* VRh3(110) (Pm-3m)/Sb2S3(101) (Pnma), fit 2: r2SCAN+rVV10 shortest film–substrate distance 2.21 Å, interface dipole potential step ΔV -1.14 eV
* Cu2GeTe3(010) (Imm2)/Ge3N4(10-10) (P31c): r2SCAN+rVV10 shortest film–substrate distance 2.03 Å, interface dipole potential step ΔV -0.109 eV
* Ca(100) (Fm-3m)/K2Te(110) (Fm-3m), fit 3: r2SCAN+rVV10 shortest film–substrate distance 3.12 Å, interface dipole potential step ΔV 0.874 eV
* P63/mmc Mg(0001) on Fm-3m Na2Te(111): r2SCAN+rVV10 shortest film–substrate distance 3.12 Å, interface dipole potential step ΔV 1.12 eV
* Mo(110) (Im-3m)/BaSnO3(100) (Pm-3m): r2SCAN+rVV10 shortest film–substrate distance 1.94 Å, interface dipole potential step ΔV 0.882 eV
* GaN(110) (F-43m)/B6As(10-11) (R-3m): r2SCAN+rVV10 shortest film–substrate distance 1.55 Å, interface dipole potential step ΔV -1.09 eV
* Fd-3m Si(111) on Fm-3m Tl2PtCl6(111): r2SCAN+rVV10 shortest film–substrate distance 2.10 Å
* NbAs(103) (I4_1md)/LaAlO3(11-20) (R-3c): r2SCAN+rVV10 shortest film–substrate distance 2.04 Å, interface dipole potential step ΔV 0.942 eV
* NiSb2(110) (Pnnm)/InGaN2(010) (Pmc2_1) [wurtzite (10-10)]: r2SCAN+rVV10 shortest film–substrate distance 2.01 Å, interface dipole potential step ΔV 0.397 eV
* Mo(100) (Im-3m)/Mg3NF3(100) (Pm-3m): r2SCAN+rVV10 shortest film–substrate distance 2.24 Å, interface dipole potential step ΔV 1.72 eV
* NiAl(110) (Pm-3m)/GaSb(110) (F-43m): r2SCAN+rVV10 shortest film–substrate distance 2.38 Å, interface dipole potential step ΔV 0.596 eV
* P-6m2 WC(10-10) on P212121 As2O5(100): r2SCAN+rVV10 shortest film–substrate distance 1.31 Å, interface dipole potential step ΔV -0.668 eV
* P4/mmm TaRu(111) on Pnnm OsP2(101): r2SCAN+rVV10 shortest film–substrate distance 2.36 Å, interface dipole potential step ΔV -1.08 eV
* PrMg2(111) (Fd-3m)/InGaN2(100) (Pmc2_1) [wurtzite (11-20)]: r2SCAN+rVV10 shortest film–substrate distance 2.02 Å, interface dipole potential step ΔV -1.16 eV
* PtSe2(0001) (P-3m1)/LaCuO2(01-12) (R-3m): r2SCAN+rVV10 shortest film–substrate distance 2.96 Å, interface dipole potential step ΔV 0.749 eV
* IrSb3(110) (Im-3)/InGaSb2(100) (P-4m2) [zincblende (110)]: r2SCAN+rVV10 shortest film–substrate distance 2.48 Å